Computed values

When the aqueous cleavage of the Ge-N bond of Ge(OH)3-NHGe(OH)3 (a cluster model of the oxidised surface of a nitride of Ge) by HF (3 further explicit waters, etchant at 1 mol/L, associative path) is calculated with ωB97M-V/SMD//B3LYP-D4 (remark: this method missed its lab check; the change with temperature is unreliable), the Δ‡G at 80 °C (greatest increase from the reactants or any preceding local minimum) is 37.3 kJ/mol and the base-10 logarithm of the per-bond Eyring rate in s⁻¹ at 80 °C and an etchant concentration of 1 mol L⁻¹ is 7.4. When the reaction in water of the OH⁻ anion with the silicon nitride model compound Si(NHSiH3)F2-NHSiH3 to break the Si–N bond (extra explicit waters: 3, etchant: 1 M, mechanism: associative) is calculated with ωB97M-V/SMD//B3LYP-D4 (remark: this method missed its lab check; the change with temperature is unreliable; ωB97M-V's Si-N barriers are far below those from measured etch rates), the Δ‡G at 80 °C (greatest increase from the reactants or any preceding local minimum) is 55.5 kJ/mol and the base-10 logarithm of the per-bond Eyring rate in s⁻¹ at 80 °C and an etchant concentration of 1 mol L⁻¹ is 4.7. We ran ωB97M-V/SMD//B3LYP-D4 on breaking of the Si–Ge bond in the SiGe model compound SiH2(GeH3)-GeH3 by HF combined with HCl under aqueous conditions (3 extra explicit H2O, [preassociated etchant] = 1 M, direct route, no adduct) (remark: this method missed its lab check; the change with temperature is unreliable; ωB97M-V's barriers for Ge and SiGe are far above those from measured etch rates) and found that its Δ‡G at 80 °C (greatest increase from the reactants or any preceding local minimum) is 125.5 kJ/mol and its log10 k (Eyring, per bond, k in s⁻¹, 80 °C, 1 M preassociated etchant) is -5.7. When Si-O scission by HF(aq) + H3O⁺(aq) in Si(OH)3-OAl(OH)2(H2O) (Al silicate cluster) (3 additional explicit water molecules, 1 M preassociated etchant, associative pathway) is calculated with ωB97M-V/SMD//B3LYP-D4 (remark: this method missed its lab check; the change with temperature is unreliable; the metal has fewer neighbors than in many solids, so may react far more easily than its film; the metal may hold too few waters; forms with a further bridge, which can be much lower, were left out), the Δ‡G at 80 °C (greatest increase from the reactants or any preceding local minimum) is 62.7 kJ/mol and the log10 k (Eyring, per bond, k in s⁻¹, 80 °C, 1 M preassociated etchant) is 3.6. We ran ωB97M-V/SMD//B3LYP-D4 on the reaction in water of the OH⁻ anion with the silicon nitride model compound Si(NHSiH3)2(OH)-NHSiH3 to break the Si–N bond (extra explicit waters: 3, etchant: 1 M, mechanism: associative) (remark: this method missed its lab check; the change with temperature is unreliable; ωB97M-V's Si-N barriers are far below those from measured etch rates) and found that its Δ‡G at 80 °C (greatest increase from the reactants or any preceding local minimum) is 62.4 kJ/mol and its base-10 logarithm of the per-bond Eyring rate in s⁻¹ at 80 °C and an etchant concentration of 1 mol L⁻¹ is 3.6. We ran ωB97M-V/SMD//B3LYP-D4 on the aqueous cleavage of the Si-N bond of Si(NH2)3-N(CH3)SiH3 (a cluster model of SiCN) by H3PO4 (3 further explicit waters, etchant at 1 mol/L, associative path) (remark: this method missed its lab check; the change with temperature is unreliable; probably overstates the barrier, as another protonated group would leave first; ωB97M-V's Si-N barriers are far below those from measured etch rates) and found that its Δ‡G at 80 °C (greatest increase from the reactants or any preceding local minimum) is 51.4 kJ/mol, its base-10 logarithm of the per-bond Eyring rate in s⁻¹ at 80 °C and an etchant concentration of 1 mol L⁻¹ is 5.3, its Δ‡G at 160 °C (greatest increase from the reactants or any preceding local minimum) is 53.2 kJ/mol and its base-10 logarithm of the per-bond Eyring rate in s⁻¹ at 160 °C and an etchant concentration of 1 mol L⁻¹ is 6.5. When the aqueous cleavage of the B-O bond of B(OH)F-OSi(OH)3 (a cluster model of borosilicate glass) by OH⁻ (3 further explicit waters, etchant at 1 mol/L, associative path) is calculated with ωB97M-V/SMD//B3LYP-D4 (remark: this method missed its lab check; the change with temperature is unreliable), the Δ‡G at 80 °C (greatest increase from the reactants or any preceding local minimum) is 63.7 kJ/mol and the base-10 logarithm of the per-bond Eyring rate in s⁻¹ at 80 °C and an etchant concentration of 1 mol L⁻¹ is 3.4. When the aqueous cleavage of the Si-N bond of Si(NH2)3-NHSi(OH)3 (a cluster model of silicon nitride) by acid hydrolysis with H3O⁺ (3 further explicit waters, etchant at 1 mol/L, associative path) is calculated with ωB97M-V/SMD//B3LYP-D4 (remark: this method missed its lab check; the change with temperature is unreliable; probably overstates the barrier, as another protonated group would leave first; ωB97M-V's Si-N barriers are far below those from measured etch rates), the Δ‡G at 80 °C (greatest increase from the reactants or any preceding local minimum) is 71.4 kJ/mol, the base-10 logarithm of the per-bond Eyring rate in s⁻¹ at 80 °C and an etchant concentration of 1 mol L⁻¹ is 2.3, the Δ‡G at 160 °C (greatest increase from the reactants or any preceding local minimum) is 73.5 kJ/mol and the base-10 logarithm of the per-bond Eyring rate in s⁻¹ at 160 °C and an etchant concentration of 1 mol L⁻¹ is 4.1. When HCl-induced splitting of Sn(OH)3-OSn(OH)3 (SnO2 model cluster) at its Sn–O bond under aqueous conditions (3 extra explicit H2O, [preassociated etchant] = 1 M, via initial coordination of the entering group to the metal) is calculated with ωB97M-V/SMD//B3LYP-D4 (remark: this method missed its lab check; the change with temperature is unreliable; the metal has fewer neighbors than in many solids, so may react far more easily than its film; the metal may hold too few waters; ωB97M-V's barriers on metals are below measured ones; forms with a further bridge, which can be much lower, were left out), the Δ‡G at 80 °C (greatest increase from the reactants or any preceding local minimum) is 47.5 kJ/mol and the log10 k (Eyring, per bond, k in s⁻¹, 80 °C, 1 M preassociated etchant) is 5.8. When the aqueous oxidation of the Si-H bond of Si(OSiH3)(SiH3)2-H (a cluster model of silicon's native oxide) by H2O2 (3 extra explicit H2O, [etchant] = 1 M, multistep oxidation pathway) is calculated with ωB97M-V/SMD//B3LYP-D4 (remark: this method missed its lab check; the change with temperature is unreliable), the Δ‡G at 80 °C (greatest increase from the reactants or any preceding local minimum) is 140.1 kJ/mol and the base-10 logarithm of the per-bond Eyring rate in s⁻¹ at 80 °C and an etchant concentration of 1 mol L⁻¹ is -7.9. We ran ωB97M-V/SMD//B3LYP-D4 on the zirconium silicate model compound Si(OH)3-OZr(OH)3 undergoing Si–O rupture through acidic hydrolysis with H3O⁺ in aqueous medium (extra explicit waters: 3, etchant: 1 M, mechanism: associative) (remark: this method missed its lab check; the change with temperature is unreliable; the metal has fewer neighbors than in many solids, so may react far more easily than its film; the metal may hold too few waters; forms with a further bridge, which can be much lower, were left out) and found that its Δ‡G at 80 °C (greatest increase from the reactants or any preceding local minimum) is 77.1 kJ/mol, its base-10 logarithm of the per-bond Eyring rate in s⁻¹ at 80 °C and an etchant concentration of 1 mol L⁻¹ is 1.5, its Δ‡G at 160 °C (greatest increase from the reactants or any preceding local minimum) is 79.7 kJ/mol and its base-10 logarithm of the per-bond Eyring rate in s⁻¹ at 160 °C and an etchant concentration of 1 mol L⁻¹ is 3.3. We ran ωB97M-V/SMD//B3LYP-D4 on the wet-etch step in which aqueous OH⁻ breaks the Si-H bond of the silicon model cluster SiH(SiH3)2-H (extra explicit waters: 2, etchant: 1 M, mechanism: associative) (remark: this method missed its lab check; the change with temperature is unreliable; rough, as its top isn't a saddle) and found that its Δ‡G at 80 °C (greatest increase from the reactants or any preceding local minimum) is 71.5 kJ/mol and its base-10 logarithm of the per-bond Eyring rate in s⁻¹ at 80 °C and an etchant concentration of 1 mol L⁻¹ is 2.3. When the aqueous cleavage of the Ga-O bond of [Ga(H2O)5-OH2]³⁺ by water (pure water, 3 explicit water molecules added, exchange of coordinated water with solvent) is calculated with ωB97M-V/SMD//B3LYP-D4 (remark: this method missed its lab check; the change with temperature is unreliable; continuum solvation is poor at so high a charge; ωB97M-V's barriers on metals are below measured ones), the Δ‡G at 80 °C (greatest increase from the reactants or any preceding local minimum) is 53.2 kJ/mol, the log10 k (Eyring, per bond, k in s⁻¹, 80 °C, pure water) is 5.0, the Δ‡G at 160 °C (greatest increase from the reactants or any preceding local minimum) is 54.5 kJ/mol and the log10 k (Eyring, per bond, k in s⁻¹, 160 °C, pure water) is 6.4. We ran ωB97M-V/SMD//B3LYP-D4 on the aqueous cleavage of the Si-Si bond of SiH2-Si on an edge of a ten-atom cage cut from silicon and capped with H, as on a (100) face (a cluster model of silicon) by HF (3 further explicit waters, etchant at 1 mol/L, direct path with no adduct) (remark: this method missed its lab check; the change with temperature is unreliable) and found that its Δ‡G at 80 °C (greatest increase from the reactants or any preceding local minimum) is 117.7 kJ/mol and its base-10 logarithm of the per-bond Eyring rate in s⁻¹ at 80 °C and an etchant concentration of 1 mol L⁻¹ is -4.5. When the HF-facilitated reaction of water with Si(SiH3)F2-SiH3 (a silicon cluster model) that breaks the Si–Si bond in aqueous solution (extra explicit waters: 3, etchant: 1 M, mechanism: associative) is calculated with ωB97M-V/SMD//B3LYP-D4 (remark: this method missed its lab check; the change with temperature is unreliable), the Δ‡G at 80 °C (greatest increase from the reactants or any preceding local minimum) is 106.3 kJ/mol and the base-10 logarithm of the per-bond Eyring rate in s⁻¹ at 80 °C and an etchant concentration of 1 mol L⁻¹ is -2.9. We ran ωB97M-V/SMD//B3LYP-D4 on F⁻ attack on SiH(SiH3)2–H (molecular model of silicon) in water with rupture of the Si–H bond (extra explicit waters: 4, etchant: 1 M, mechanism: associative) (remark: this method missed its lab check; the change with temperature is unreliable) and found that its Δ‡G at 80 °C (greatest increase from the reactants or any preceding local minimum) is 121.8 kJ/mol and its base-10 logarithm of the per-bond Eyring rate in s⁻¹ at 80 °C and an etchant concentration of 1 mol L⁻¹ is -5.2.